DFT results

Compound	Space group	Case	Theory	Work function φ [eV]
Hf1 N5 Ti5	C2/m	(101) facet	r2SCAN meta-GGA	2.81